Computed values

| formula | case | method | remark | result |
|---|---|---|---|---|
| clean Si(001)-2×1 | band of the symmetric Si-C stretch of CH bonded to three Si (mixed with the Si-P stretch of PH2 bonded to Si; one mode per cell) at the reacting site after the step PH3(g) → PH2* + H* (at the two atoms of one dimer (bare Si and bare C)), 2.4 nm² cell | PBEsol | not checked against measurements; the product may have lower forms; less sure, as it couples to atoms that were held; rough, from few k-points | integrated IR absorption intensity per cell, summed over both in-plane polarisations 34 km/mol |
| alpha-cristobalite SiO₂ (101) surface carrying 4.9 × 10¹⁴ single silanols/cm² | band of the symmetric Mo-Cl stretch of Cl bonded to Mo (mixed with the skeletal bend at Mo bonded to two Cl, N and two O; one mode per cell) at the reacting site after the step O-MoOCl3* + NH3 → O-MoOCl2(NH2)* + HCl (earlier: MoOCl4 binds at O-H and loses Cl as HCl), simulation cell of 1.6 nm² | r2SCAN+rVV10 | not checked against measurements; the product may have lower forms; less sure, as it couples to atoms that were held | surface-normal component of the infrared intensity per cell 0.2 km/mol |